Computed values

elpasolite Rb<sub>2</sub>NaCrF<sub>6</sub>, (110) surface, 5.9 Å film
functional: HISS
largest spin moment on one atom: 2.547 μB

Sn3Si4Ge7 (space group R3), C substituting for Ge (site 2 of 3), 1 in 14
functional: PET-OMat-S (machine-learned potential)
substitution energy: 1.99 eV